Within DFT-LDA, trigonal Cu2Ga2S3Te [P3m1] is found to have an average DOS within approximately ±0.2 eV of the Fermi level of 0.262 states/eV per atom.